AgTi [P4/nmm, #129], (100) facet, film 5.7 angstroms in thickness
functional: DFT-LDA
E_vac − EF: 4.0 eV

HfPtSi [Pnma], (001) surface, 15.0 Å film
functional: r2SCAN+D3(BJ)-ATM
E_vac − EF: 4.2 eV

iron sesquioxide (Fe₂O₃) [R-3c, #167], (0001) facet, film 6.6 angstroms in thickness
functional: WC
remark: doubtful: it includes the strain energy of another functional's geometry
surface formation energy: 1.4 J m-2
measured: Fe2O3 (haematite, R-3c): mean surface energy = 1.357 J/m² (surface free energy in vacuo)

ordered Sn₀.₅Ge₀.₅Se₂ [P-3m1, #164], indium substitutional on tin (InSn), 1-in-4 replacement
functional: vdW-DF
remark: doubtful: it includes the strain energy of another functional's geometry
substitution energy: 0.3 eV

MoSSe₃Ta [P3m1, #156], neutral tantalum vacancy defect (VTa), supercell size: 24 atoms
functional: PBE+D3(BJ)
electronic density of states near the Fermi level (within about 0.4 eV): 0.246 states/eV per atom

BCu₂GaSe₄ [I-4, #82]
functional: PBE+D3(BJ)
ΔEf: -0.3 eV per atom

Ga2NAs [R3m], (11-20) surface, 3.6 Å film
functional: GGA-PBEsol
average nearest-neighbour interatomic distance: 1.993 Å
separation of the film's two opposite outermost atomic planes: 2.848 Å
minimum nearest-neighbour distance: 1.855 Å

Ta2Se3S [P3m1], neutral Ta vacancy (next to 6 Se), 24-atom cell
functional: r²SCAN
electronic density of states near the Fermi level (within about 0.4 eV): 0.481 states/eV per atom

thallous iodide (TlI), (110)-oriented film, t ≈ 15 Å, outermost Tl atoms replaced with K
functional: HSE06@PBE
ionization energy: 5.3 eV

AuCu₅Sn₆ [P-3m1, #164]
functional: PBE+D3(BJ)
electronic density of states near the Fermi level (within about 0.4 eV): 0.329 states/eV per atom

TaVC2 [Pmm2]
functional: GGA-PBE
volume per atom: 11 A^3/atom

Ga2AlP3 [P3m1]
functional: GGA-PBEsol
unit-cell edge length a: 3.853 Å
c: 9.436 Å
density: 3.550 g cm⁻³
average nearest-neighbour interatomic distance: 2.357 Å
minimum nearest-neighbour distance: 2.353 Å

ordered In₀.₅Al₀.₅Te, two-dimensional structure
functional: revPBE
remark: doubtful
ionization energy: 5.0 eV

HfSnS2Se2 [P2/m], sheet, 3 layers
functional: PET-OMAD-S+D3(BJ) (machine-learned potential)
cleavage energy Ecl: 0.6 J m-2

Sn4Ge4SSe5Te2 [Pm]
functional: GLLB-SC
calculated electronic band gap: 0.9 eV

CHfSiTi [Pmn2₁, #31], (100) facet, film 7.6 angstroms in thickness
functional: GGA-PBE
E_vac − EF: 3.2 eV

ordered Hf₀.₄Zr₀.₂Ti₀.₄N [Imm2, #44]
functional: r2SCAN+rVV10
remark: doubtful: it includes the strain energy of another functional's geometry
ΔEf: -2.0 eV per atom

theta-aluminium oxide, (100) facet, film 5.8 angstroms in thickness
functional: BLYP
electron affinity: 2.5 eV
measured: Al2O3 (amorphous): electron affinity = 3 eV

Cl₄MnZn [C2/m, #12], two-dimensional structure, 2-layer-thick film
functional: vdW-DF
net magnetic moment μ: 0.8 μB per atom

S₆Sn₂Zr [P-3m1, #164], titanium substitutional on zirconium (TiZr), 1-in-4 replacement
functional: PBE+D3(BJ)
calculated widest DOS gap near the Fermi level EF: 0.611 eV
calculated occupied-unoccupied gap: 0.611 eV

rhombohedral lanthanum gallium oxide [R-3c, #167], neutral lanthanum vacancy defect (VLa), supercell size: 30 atoms
functional: GGA-PBEsol
net spin magnetization integrated over the cell: 3 Bohr magnetons
maximum local spin moment: 0.405 Bohr magnetons

Ge₆PbSi₅ [P3m1, #156]
functional: r²SCAN
unit-cell edge length a: 3.992 Å
c: 19.80 Å

ordered In₀.₅Ga₀.₅P₀.₇₅Sb₀.₂₅ [Pm, #6]
functional: HSEsol
calculated electronic band gap: 0.6 eV

Ni2Cl3Br [C2/m]
functional: rev-vdW-DF2
volume per atom: 21 A^3/atom

ordered Sc₀.₅Al₀.₅N [P4/mmm, #123], (110) facet, film 8.7 angstroms in thickness
functional: GGA-PBE
ionization energy: 3.7 eV

ordered Al₀.₅Ga₀.₅P [P3m1, #156], neutral phosphorus vacancy defect (VP) (next to 3 Al and 1 Ga), supercell size: 32 atoms, reference: pure elements
functional: MACE-MPA-0 (machine-learned potential)
formation energy: 3.3 eV

SbNiO3 [R3]
functional: GGA-PBE
maximum local spin moment: 1.442 Bohr magnetons

CoGeIrSi [P2₁, #4], (100) facet, film 13.8 angstroms in thickness
functional: optB88-vdW
remark: doubtful: it includes the strain energy of another functional's geometry
surface formation energy: 1.6 J m-2

Ge₂MgY₂ [P4/mbm, #127]
functional: PET-MAD-S 1.6 (machine-learned potential)
ΔEf: -0.9 eV per atom

indium gallium zinc oxide (InGaZnO₄) [R3m, #160]
functional: r²SCAN
unit-cell edge length a: 3.311 Å
c: 25.76 Å
density: 6.395 g cm⁻³
average nearest-neighbour interatomic distance: 1.981 Å
minimum nearest-neighbour distance: 1.911 Å
measured: InGaZnO4 (R-3m): density = 6.1 g/cm³ (single crystal, epitaxial film, X-ray reflectivity)

AuCu₃Sn₄ [P-3m1, #164]
functional: GGA-PBE
ΔEf: -0.1 eV per atom

zirconium(III) nitride (ZrN) [P6₃/mmc, #194]
functional: MACE-MPA-0 (machine-learned potential)
elastic tensor component C44: 107.5 GPa